Calculated properties

We ran a learned potential, in random cells that it relaxed and DFT didn't on L21 VRu2Si and found that its chemical ordering energy predicted by a machine learning interatomic potential is 58 meV per atom.